Computed values

With r²SCAN, we obtain for Sc4O3S3 (P2/m) a mean atomic volume of 15.7 Å³/atom. With PET-OMAD-S (machine-learned potential), we obtain for InVC2 (P63mc) a mean atomic volume of 13.6 Å³/atom. Calculations on CoNiSi4 (R-3m) (P = 2.5 GPa) with r²SCAN yield a mean atomic volume of 12.5 Å³/atom. With DFT-LDA, we obtain for Cd2ZnSe3 (P3m1) a mean atomic volume of 25.1 Å³/atom. Calculations on Sr2RuNbO6 (P4/mmm) (-0.8% equibiaxial strain in (110)) with SevenNet-0 (machine-learned potential) yield a mean atomic volume of 13.1 Å³/atom. With MACE-MPA-0 (machine-learned potential), we obtain for CdHgPBr (Pmm2) (uniaxial strain ε = +0.5% along [010]) a mean atomic volume of 31.0 Å³/atom. Calculations on Sn4SiGe5 (Imm2) with rev-vdW-DF2 yield a mean atomic volume of 28.1 Å³/atom. With DFT-LDA, we obtain for Cd3CTe (Pmmm) a mean atomic volume of 21.9 Å³/atom.